crystal	symmetry	system	theory	remark	result
adsorbate-free cubic-phase TaN(100) with structural distortion	-	F atom (bonded to C; F-C 1.42 Å; one of 3 alike) of intact adsorbed hexafluorobutadiene, coverage 0.65 per nm²	r²SCAN on r²SCAN+rVV10 geometries	the thin slab distorts; the surface is metastable, as it has a lower form; at best metastable, as a reacted form is lower	net Bader charge of the fluorine atom in the ground state -0.67 e; final-state Bader charge of F, including the core-hole charge 0.01 e; increase in the adsorbate's Bader electron population with the core hole (an overestimate of the charge transfer) 0.50; initial-state F 1s CLS range over like atoms (max − min) 0.53 eV
F-covered AlN(0001) (3 F per 4 topmost Al)	-	F atom (bonded to W; F-W 1.80 Å; one of 3 alike) of intact adsorbed WF6, coverage 1.00 per nm²	r²SCAN on r²SCAN+rVV10 geometries	the slab has an unscreened polarization field; a bond of the surface opens; less sure, as electrons probably drifted into a level that the hole pulls down	final-state Bader charge of F, including the core-hole charge 0.09 e; increase in the adsorbate's Bader electron population with the core hole (an overestimate of the charge transfer) 0.20
β-Si3N4(0001) with 6.0 OH and 6.0 NH per nm²	-	F atom (bonded to Mo; accepting 2 H bonds from N) of intact adsorbed MoF6, coverage 0.67 per nm²	r²SCAN on r²SCAN+rVV10 geometries	the surface is metastable, as it has a lower form; a bond of the surface opens	net Bader charge of the fluorine atom in the ground state -0.66 e
cubic scandium sesquioxide	-	oxygen monovacancy next to a fluorine-for-oxygen substitution, charge +1, atom: F with 4 Sc at 2.18 to 2.30 Å and 5 O at 2.69 to 2.75 Å, part of the defect	DFT-r2SCAN	leaves out electrons in basins with no nucleus	net Bader charge on F in the ground state -0.84 e
pristine β-Ga2O3(010)	-	F atom (in F4Mo; bonded to Mo; F-Mo 1.83 Å) of reacted MoF6 (split into F4Mo (on Ga and O) and 2 × F (on Ga)), coverage 0.73 per nm²	r²SCAN on r²SCAN+rVV10 geometries	the surface is metastable, as it has a lower form; other products may be lower	net Bader charge of the fluorine atom in the ground state -0.53 e
bare Si0.5Ge0.5(100), with buckled dimers (p(2×2))	-	F atom (in F5W; bonded to W; F-W 1.85 Å; one of 3 alike) of reacted WF6 (split into F5W (on Ge and Si) and F (on Si)), coverage 0.82 per nm²	r²SCAN on r²SCAN+rVV10 geometries	one random arrangement of the alloy; other products may be lower; less sure, as electrons probably drifted into a level that the hole pulls down	final-state Bader charge of F, including the core-hole charge 0.03 e; increase in the adsorbate's Bader electron population with the core hole (an overestimate of the charge transfer) 0.58
surface-hydroxylated m-HfO2(001) (7.6 OH_br/nm²)	-	F atom (bonded to Mo; F-Mo 1.84 Å; one of 2 alike) of intact adsorbed MoF6, coverage 0.95 per nm²	r²SCAN on r²SCAN+rVV10 geometries	at best metastable, as a reacted form is lower	net Bader charge of the fluorine atom in the ground state -0.54 e; initial-state F 1s CLS range over like atoms (max − min) 0.14 eV
baddeleyite (zirconium(IV) oxide)	-	yttrium-for-zirconium substitution next to a fluorine-for-oxygen substitution, charge 0, on the O site with 3 Zr at 2.05 to 2.16 Å, atom: F with 2 Zr at 2.13 to 2.27 Å, 1 Y at 2.24 Å and 4 O at 2.51 to 2.76 Å, part of the defect	DFT-r2SCAN	-	net Bader charge on F in the ground state -0.81 e
TiC	Fm-3m	F migration by the interstitial mechanism, at rest F takes a site of C and pushes that atom out, at the highest saddle for diffusion in three dimensions, F next to 1 C and 3 Ti, host C displaced off the lattice sites	DFT-r2SCAN	-	F Bader charge -0.76 e; fluorine atomic volume V from Bader partitioning 7.8 Å^3
chlorine-passivated Si(111) surface with one Cl per outermost Si atom	-	F atom (bonded to Si of the surface; F-surface Si 1.61 Å) of reacted XeF2 (split into Xe (with no bond to the surface) and 2 × F (on Si)), coverage 0.87 per nm²	r²SCAN on r²SCAN+rVV10 geometries	other products may be lower	net Bader charge of the fluorine atom in the ground state -0.85 e; final-state Bader charge of F, including the core-hole charge -0.06 e; increase in the adsorbate's Bader electron population with the core hole (an overestimate of the charge transfer) 0.20
hexagonal gallium mononitride	-	interstitial fluorine next to a lithium-for-gallium substitution, charge -1, atom: F with 1 N at 1.49 Å and 1 Li at 1.75 Å, part of the defect	DFT-r2SCAN	-	net Bader charge on F in the ground state -0.48 e
clean (0001) surface of hexagonal La2O3	-	F atom (in F4S; bonded to S; F-S 1.63 Å) of reacted SF6 (split into F4S (on La) and 2 × F (on La)), coverage 0.83 per nm²	r²SCAN on r²SCAN+rVV10 geometries	other products may be lower	net Bader charge of the fluorine atom in the ground state -0.66 e
TiO2(101) (anatase, clean surface)	-	F atom (bonded to 2 Ti of the surface) of reacted NF3 (split into NO (with O from the slab, with no bond to the surface) and 3 × F (on Ti)), coverage 0.86 per nm²	r²SCAN on r²SCAN+rVV10 geometries	other products may be lower	net Bader charge of the fluorine atom in the ground state -0.70 e; final-state Bader charge of F, including the core-hole charge -0.02 e; increase in the adsorbate's Bader electron population with the core hole (an overestimate of the charge transfer) 0.30
hafnium(IV) silicate (HfSiO4)	I41/amd	fluorine-for-oxygen substitution next to a boron-for-silicon substitution, charge 0, atom: F with 2 Hf at 2.08 to 2.21 Å, 1 B at 2.25 Å and 2 O at 2.39 to 2.45 Å, part of the defect	DFT-r2SCAN	-	net Bader charge on F in the ground state -0.76 e
bare TiN(100)	-	F atom (bonded to Ti of the surface; one of 3 alike) of reacted SF4 (split into FS (on Ti) and 3 × F (on Ti)), coverage 0.86 per nm²	r²SCAN on r²SCAN+rVV10 geometries	other products may be lower	net Bader charge of the fluorine atom in the ground state -0.66 e; final-state Bader charge of F, including the core-hole charge 0.01 e; increase in the adsorbate's Bader electron population with the core hole (an overestimate of the charge transfer) 0.45
pristine (0001) facet of α-phase Al2O3	-	F atom (bonded to Si, and to Al of the surface) of intact adsorbed SiF2, coverage 0.73 per nm²	r²SCAN on r²SCAN+rVV10 geometries	partly dissociated, with a bond stretched by over 18%; at best metastable, as a reacted form is lower	net Bader charge of the fluorine atom in the ground state -0.88 e; final-state Bader charge of F, including the core-hole charge -0.07 e; increase in the adsorbate's Bader electron population with the core hole (an overestimate of the charge transfer) 0.19
adsorbate-free Mo(110)	-	F atom (bonded to Ti, and to Mo of the surface; one of 3 alike) of intact adsorbed TiF4, coverage 0.89 per nm²	r²SCAN on r²SCAN+rVV10 geometries	-	net Bader charge of the fluorine atom in the ground state -0.72 e; final-state Bader charge of F, including the core-hole charge -0.05 e; increase in the adsorbate's Bader electron population with the core hole (an overestimate of the charge transfer) 0.53
Ru(0001), with a full layer of H in fcc hollows	-	F atom (bonded to C) of intact adsorbed CF, coverage 0.99 per nm²	r²SCAN on r²SCAN+rVV10 geometries	at best metastable, as a reacted form is lower; a bond of the surface opens	net Bader charge of the fluorine atom in the ground state -0.65 e; final-state Bader charge of F, including the core-hole charge 0.01 e; increase in the adsorbate's Bader electron population with the core hole (an overestimate of the charge transfer) 0.77
bare In0.5Ga0.5As(110)	-	F atom (bonded to As of the surface) of reacted SF6 (split into F3S (with no bond to the surface), F (on In), F (on As) and F (on Ga)), coverage 0.69 per nm²	r²SCAN on r²SCAN+rVV10 geometries	the alloy is an ordered stand-in; other products may be lower	net Bader charge of the fluorine atom in the ground state -0.68 e; final-state Bader charge of F, including the core-hole charge 0.00 e; increase in the adsorbate's Bader electron population with the core hole (an overestimate of the charge transfer) 0.30
Ti2CN	I41/amd	interstitial fluorine, most stable site, F takes a site of N and pushes that atom out, F next to 6 Ti and 2 C and 1 N, one N atom moved from its own site to a site of C, host C displaced off the lattice sites	DFT-r2SCAN	-	F Bader charge -0.86 e; fluorine atomic volume V from Bader partitioning 9.5 Å^3